Calculated properties

According to DFT-r2SCAN, the (10-11) surface of NaInSe2 [R-3m] has a surface energy per unit area of 0.40 J m⁻².